Calculated properties

compound, symmetry, system, functional, remark, result
a-HfO2 on a-InGaZnO4, -, Zn atom (bonded to 3 O at 1.84 to 2.00 Å; 0.5 Å into the amorphous InGaZnO4 from the interface) in a stack, hybrid DFT (HSE06), one small model of the interface, intrinsic-atomic-orbital (IAO) charge of Zn (ground state) 1.50 e
atomic F adsorbed on bare Co(0001), -, coverage 1.19 per nm², vdW-DF2, the same calculation in r2SCAN+rVV10 missed its lab check, adsorption energy (negative if bound) -4.18 eV; adsorption energy (against half a free F2 molecule) -3.27 eV
"hydroxylated monoclinic HfO2(-111), with 2.3 terminal OH and 2.3 bridging OH per nm²", -, "band of the O-H stretch of OH bonded to Hf (one mode per cell) at the reacting site after the step Mo(CO)6 → Mo(CO)5* + CO, 1.3 nm² cell", r2SCAN+rVV10, such values missed their lab check in r2SCAN+rVV10; the product may have lower forms, harmonic wavenumber 3805 cm-1; anharmonic wavenumber (Morse estimate) 3619 cm-1; harmonic wavenumber with D in place of H 2769 cm-1
gaseous ZnH(NH2)⁺, -, "doublet, cation of: amidohydridozinc", ωB97X-D3(BJ), -, zero-point energy 0.815 eV; lowest harmonic wavenumber 372 cm-1; highest harmonic wavenumber 3532 cm-1
RuAl, "Pm-3m, cubic", substitutional S impurity at the Ru site, r2SCAN + defect scattering theory, not checked against measurements, residual resistivity in the dilute limit 12.5 μΩ cm per at.%
amorphous-phase InGaZnO4, -, "In atom (bonded to 6 O; to 5 O without the defect; 2.73 Å from the defect) at an O vacancy holding two H (charge 0; as one H on metal and a hydroxyl; the missing O was bonded to 3 In; nearest metals In at 2.0 Å, In at 2.1 Å, In at 2.3 Å, Zn at 3.0 Å and Zn at 3.2 Å)", DFT (r2SCAN), "such values missed their lab check, which had only other elements; a learned potential made the glass; it may ionize in a larger cell; includes a lasting rearrangement of the glass", quadrupole coupling C_Q of ¹¹⁵In 306 MHz; field-gradient asymmetry η 0.49
MoP, "P-6m2, hexagonal", "freestanding 0.48 nm (0001) film, 3 atomic layers, both faces P-terminated, 300 K, current along [11-20], by projection on atomic spheres", DFT (r2SCAN), a lower magnetic state may have been missed, "share of the ballistic conductance (layer 1 from the top, P) 23.9 %; share of the ballistic conductance (layer 2 from the top, Mo) 52.1 %"
α-cristobalite SiO2 (101) with silanol number α_OH = 4.9 nm⁻² (single silanols), -, "O atom (in C5H13OSi; bonded to C and Si; accepting 2 H bonds from O) of the adsorbed product of the step O-SiMe2(NMe2)* + iPrOH → O-SiMe2(OiPr)* + HNMe2 (earlier: SiMe2(NMe2)2 binds at O-H and loses NMe2 as HNMe2), coverage 0.61 per nm²", HSE06 ΔSCF on r2SCAN+rVV10 geometries, "its lab check passed, but had no case like this; the product may have lower forms", "core-level O 1s binding energy (from the vacuum level of the adsorbate-free surface, calibrated to one measured line) 538.07 eV; core-level O 1s binding-energy shift (relative to the substrate's own line) 0.12 eV"
an adlayer of CH3C on Si-terminated tetragonal MoSi2(112), -, 1.24 nm² cell, RPBE//rev-vdW-DF2, not checked against measurements, "mean formation energy per adsorbate (0.8 per nm², against CH4(g) and H2(g)) 2.04 eV; mean formation energy per adsorbate (2.4 per nm², against CH4(g) and H2(g)) 2.02 eV; mean formation energy per adsorbate (9.7 per nm², against CH4(g) and H2(g)) 3.22 eV"
pre-reaction adduct for gas-phase formation of Si(OCH3)2(OSiH3)(CH2CH2CH3) and CH3OH from Si(OCH3)3(CH2CH2CH3) and SiH3OH, -, "singlet; second reactant: a molecular model of a lone silanol, in its smallest model; surface modeled: silica", PW6B95-D3(BJ)//ωB97X-D3(BJ), not checked against measurements, enthalpy at 298 K relative to the separated reactants -31.4 kJ/mol
S solute at the bcc Mo Σ3 (110) twist boundary, -, 1.19 solute atoms per nm², DFT (PBEsol), the same calculation in r2SCAN missed its lab check, segregation energy from its most stable site in bulk Mo (negative if bound) (most stable site) -0.53 eV
Cl + Br system (two neutral atoms in free space), -, "lowest electronic state found, relative to the separate atoms", scalar-relativistic CCSD(T), not checked against measurements, interaction energy (0.9 Å apart) 170.5 eV; interaction energy (1 Å apart) 112.7 eV; interaction energy (1.1 Å apart) 72.99 eV; interaction energy (1.2 Å apart) 46.14 eV; interaction energy (1.3 Å apart) 28.38 eV; interaction energy (1.4 Å apart) 16.78 eV